Calculated properties

* clean Ru(0001) vs. AlN(0001) with 75% of the surface Al atoms terminated by NH2 and 25% by NH3, initial uptake of bis(ethylcyclopentadienyl)ruthenium after the inhibitor butylphosphonic acid (100 Pa; a layer with a one-molecule gap in each cell wherever it stays), P_prec = 10 Pa: transition-state theory on rev-vdW-DF2//r2SCAN+rVV10 (no better than guessing on published processes) (remark: this method missed its lab check on sticking probabilities; first steps on ideal surfaces, not a film's selectivity; this approach missed its lab check on selectivity; uptake on AlN may be too low; uptake on Ru(0001) is rough) log10 of the uptake rate ratio of Ru(0001) to AlN at 150 °C 14.7, log10 of the uptake rate ratio of Ru(0001) to AlN at 250 °C 11.7